formula & symmetry & theory & remark & E_f [eV per atom] \\
\hline
SnBa2As2 & Cmc21 & DFT (LDA) & doubtful: it includes the strain energy of another functional's geometry & -0.91 \\